NbRuB in Pmma, r2SCAN structure, axes b < c < a by r²SCAN + spin-orbit coupling + Boltzmann transport with a constant mean free path (remark: not checked against measurements) -> relative resistivity change in a transverse magnetic field (orbital effect, averaged over three axes, B times mean free path of 100 T nm) 1.9 %, relative resistivity change in a transverse magnetic field (orbital effect, averaged over three axes, B times mean free path of 1000 T nm) 58 %, longitudinal orbital magnetoresistance Δρ/ρ at Bℓ = 100 T nm, averaged over three axes 0.59 %, longitudinal orbital magnetoresistance Δρ/ρ at Bℓ = 1000 T nm, averaged over three axes 9.9 %